compound; case; method; remark; desorption energy of the gas-phase product [eV]
α-quartz SiO2(0001) with a geminal silanol density of 9.7 nm⁻²; etch step (*O)2SiF2 + HCl(g) + NH3(g) → (*O)SiClF2 + *OH + NH3(g) (HCl breaking the Si-O back bond, with NH3 as the proton's relay), 1.44 nm² surface cell; RPBE//r²SCAN+rVV10; "not checked against measurements; a better way to the gas may need less"; 0.03
NH2/NH-terminated β-Si3N4(0001) (6.0 NH2/nm², 6.0 NH/nm²); "etch step (*N)SiF3 + SF4(g) → *N(SF3) + SiF4(g) (SF4 breaking the last Si-N back bond; once the site has reacted with 2 HF; the site also has a dative bond), 1.50 nm² surface cell"; HSE06-D3(BJ)//r²SCAN+rVV10 with a ωB97M-V cluster correction; "not checked against measurements; a better way to the gas may need less; other bonds change too; the reference surface relaxed to a lower form"; 0.33